Calculated properties

Q: What does rVV10 give for CN$_6$O in Pnma, no. 62 (at 4 GPa) (remark: without LO-TO splitting)?
A: The highest Γ-point phonon frequency is 2199 cm⁻¹.